When LiRhPtBi (space group F-43m) (at 9 GPa) is calculated with WC (remark: doubtful: the average over energy may be far from the value at the Fermi level itself, and can even change the other way), the density of states within about 0.2 eV of the Fermi energy is 0.866 states/eV per atom.
We ran GGA-PBEsol on ordered Sc0.5Ga0.5N (space group P-4m2, no. 115) (using the InGaN2 cell parameters) and found that its theoretical E_gap is 1.73 eV.
When cubic ZrPbO3 (space group Pm-3m, no. 221) is calculated with optB88-vdW, the Poisson's ratio (Voigt–Reuss–Hill average) is 0.281, the longitudinal wave velocity of the polycrystalline aggregate is 5.874 km/s, the S-wave velocity of the polycrystalline material is 3.243 km/s and the Debye temperature from elastic constants is 439.4 K.
When W2MoS5Se (space group Cm) (+2% uniaxial strain along [010], other dimensions held) is calculated with PBE+D3(BJ), the directionally averaged hole effective mass (harmonic mean) is 0.654 m_e, the strain energy Es is 4.786 meV per atom and the uniaxial stress σ (positive in tension) is 4.384 GPa.